| compound | space group | method | F$_{vib}$ including zero-point energy at 50 K [meV per atom] | F$_{vib}$ including zero-point energy at 100 K [meV per atom] | F$_{vib}$ including zero-point energy at 200 K [meV per atom] | F$_{vib}$ including zero-point energy at 298 K [meV per atom] | F$_{vib}$ including zero-point energy at 600 K [meV per atom] | F$_{vib}$ including zero-point energy at 1000 K [meV per atom] |
|---|---|---|---|---|---|---|---|---|
| BaSn$_2$O$_3$ | Cmcm, #63 | r2SCAN | 43 | 39 | 20 | -8 | -134 | -359 |
| Ba$_7$Br$_2$Cl$_{12}$ | P$\bar{6}$, #174 | r2SCAN+rVV10 | 21 | 15 | -12 | -50 | -212 | -486 |
| NiB (nickel monoboride) | Cmcm, #63 | r2SCAN | 72 | 71 | 64 | 49 | -29 | -188 |
| Cu$_2$CdGeTe$_2$Se$_2$ | Fmm2, #42 | r2SCAN+rVV10 | 23 | 17 | -8 | -45 | -202 | -469 |